Computed values

ordered MoS0.5Te1.5 in Imm2, no. 44 (biaxially strained by +1% in the (010) plane, cell otherwise fixed) was studied in r2SCAN+rVV10, where its mean nearest-neighbor separation equals 2.625 Å, its shortest Te–neighbor distance in the first coordination shell equals 2.705 Å and its distance from Te to its farthest first-shell neighbor equals 2.746 Å.
Within DFT-PBEsol, ScPb2NbO6 in Amm2, no. 38 (biaxially strained by +2% in the (001) plane) is found to have an E_strained − E_unstrained of 7.843 meV per atom and an avg. in-plane stress (+ = tension) of 4.720 GPa.
Within hybrid DFT (HSE06), rhombohedral BaTiO3 (biaxially strained by -0.8% in the (10-10) plane) is found to have a theoretical VBM–CBM gap of 3.85 eV. As measured, unstrained BaTiO3 (tetragonal, P4mm) has a band gap of 3.2 eV.
ordered Sn0.125Si0.875C in R3m, no. 160 was studied in PET-OMAD-S (machine-learned potential), where its lowest Γ-point phonon frequency excluding acoustic modes (imaginary reported as negative) equals 72.75 1/cm.
Within MACE-MPA-0 (machine-learned potential), ordered TaHf0.5Ti0.5O4 in Immm, no. 71 is found to have a V/N of 11.9 Å³ per atom.
Within AM05, S in Pm-3m, no. 221 (uniaxially strained by +1% along [111]) (remark: doubtful: the k-mesh, or the interpolation on it, may be too coarse) is found to have an E_strained − E_unstrained of -0.390 meV per atom and a uniaxial stress σ (positive in tension) of -0.230 GPa.
Ba2S3 in I4_1md, no. 109 (uniaxially strained by +1.5% along [001]) was studied in DFT-PBEsol, where its cell length a equals 5.849 Å, its cell length c equals 16.15 Å, its density equals 4.458 g/cc, its mean nearest-neighbor separation equals 2.660 Å, its shortest S–neighbor distance in the first coordination shell equals 2.101 Å and its distance from S to its farthest first-shell neighbor equals 3.259 Å. In experiments on unstrained Ba2S3 (I41md), a = 6.112, c = 15.95 Å (single crystal, X-ray diffraction) and the density is 4.13 g/cm³ (single crystal, X-ray density, X-ray diffraction).
HfWO4 in P4/mmm, no. 123 (biaxially strained by +3% in the (110) plane, cell otherwise fixed) was studied in DFT-PBE, where its density of states N(E) averaged over approximately E_F ± 0.2 eV equals 0.927 states/eV per atom, its E_strained − E_unstrained equals 36.99 meV per atom and its avg. in-plane stress (+ = tension) equals 16.93 GPa.
TaNbCN in Pmn2_1, no. 31 was studied in PET-OMat-S (machine-learned potential), where its V/N equals 11.3 Å³ per atom.
Within PET-MAD-S 1.6 (machine-learned potential), ordered Cd0.75Zn0.25S in Cmmm, no. 65 is found to have a ΔE_f of -0.73 eV atom⁻¹.
TiSi2 in Fm-3m, no. 225 was studied in DFT-PBEsol, where its net spin moment equals 0.11 μB per atom.
Mg2HgIn2Pb in Pm, no. 6 was studied in MACE-MPA-0 (machine-learned potential), where its incompressibility equals 35 GPa.
Within GW (G₀W₀@PBE), ordered W0.5Mo0.5S1.5Se0.5 in P3m1, no. 156 is found to have a theoretical VBM–CBM gap of 1.16 eV.
Within HSE06@PBE, CsAgMgSe2 in P-4m2, no. 115 (lattice parameters set to CsKMgSe2 values) is found to have a theoretical E_g (direct) of 1.338 eV.
D022 CrNi3 (6 GPa) was studied in DFT-PBEsol, where its cell length a equals 3.427 Å, its cell length c equals 6.996 Å, its density equals 9.219 g/cc, its mean nearest-neighbor separation equals 2.423 Å and its average distance from the Cr site to its 12 nearest neighbors equals 2.440 Å.
Bi2RuFeO6 in R3, no. 146 (uniaxially strained by +3.6% along [0001]) was studied in DFT (r2SCAN), where its density of states N(E) averaged over approximately E_F ± 0.2 eV equals 0.588 states/eV per atom, its spin polarization ratio near the Fermi energy equals 4.95 % and its largest on-site spin moment equals 3.923 μ_B.